Compound; Space group; System; Theory; Remark; Result
KNa2P3O9; #2; C(O) defect, site 2i at 0.15 0.87 0.35, in the growth that favours it most; r2SCAN with HSE06 band edges; -; "charge-state +2 formation energy (EF at the VB maximum) 0.01 eV; charge-state +1 formation energy (EF at the VB maximum) 1.12 eV; charge-state -1 formation energy (EF at the VB maximum) 7.36 eV; charge-state -2 formation energy (EF at the VB maximum) 12.70 eV"
TbHo3S6; #11; Cl(S) defect, site 2e at 0.81 0.25 0.25, in the growth that favours it most; r2SCAN with HSE06 band edges; -; "charge-state +1 formation energy (EF at the VB maximum) -1.63 eV; charge-state 0 formation energy (EF at the VB maximum) 0.23 eV"
Ge(SeO3)2; #14; V(Ge) defect, in the growth that favours it most; r2SCAN with HSE06 band edges; -; "charge-state +4 formation energy (EF at the VB maximum) 3.91 eV; charge-state +3 formation energy (EF at the VB maximum) 3.94 eV; charge-state +2 formation energy (EF at the VB maximum) 4.11 eV; charge-state +1 formation energy (EF at the VB maximum) 4.92 eV; charge-state 0 formation energy (EF at the VB maximum) 6.32 eV; charge-state -1 formation energy (EF at the VB maximum) 8.97 eV"
MgCdTe2; #156; Al(Mg) defect, in the growth that favours it most; r2SCAN+rVV10 with HSE06 band edges; -; "charge-state +1 formation energy (EF at the VB maximum) -1.02 eV; charge-state 0 formation energy (EF at the VB maximum) 1.17 eV; charge-state -1 formation energy (EF at the VB maximum) 3.45 eV"
strontium stannate (SrSnO3); #63; Sb(Sn) defect, in the growth that favours it most; r2SCAN with HSE06 band edges; further charges may be stable; "charge-state +1 formation energy (EF at the VB maximum) -2.87 eV; charge-state -1 formation energy (EF at the VB maximum) 5.23 eV"
Mg2Ti3O8; #186; Ti(Mg) defect, site 2b at 1/3 2/3 0.39, in the growth that favours it most; r2SCAN with HSE06 band edges; further charges may be stable; charge-state +2 formation energy (EF at the VB maximum) -8.15 eV
HgCd2S3; #36; Li(Cd) defect, in the growth that favours it most; r2SCAN+rVV10 with HSE06 band edges; -; "charge-state +1 formation energy (EF at the VB maximum) 0.80 eV; charge-state -1 formation energy (EF at the VB maximum) 1.20 eV"
marcasite-type iron diselenide; -; V(Se) defect, in the growth that favours it most; r2SCAN with HSE06 band edges; -; "charge-state +1 formation energy (EF at the VB maximum) 2.49 eV; charge-state 0 formation energy (EF at the VB maximum) 3.19 eV; charge-state -1 formation energy (EF at the VB maximum) 3.92 eV; charge-state -2 formation energy (EF at the VB maximum) 4.82 eV; charge-state -3 formation energy (EF at the VB maximum) 6.46 eV"